Computed values

crystal	symmetry	theory	remark	K0 [GPa]
Lu2CAt2	P-3m1, trigonal	rVV10	-	41
Np4S3O	Pm-3m, cubic	PBEsol	-	115
NbNi8	I4/mmm, tetragonal	r²SCAN	doubtful	222
PdCoNiAuIn6	Pm, monoclinic	PET-OMat-S (machine-learned potential)	-	84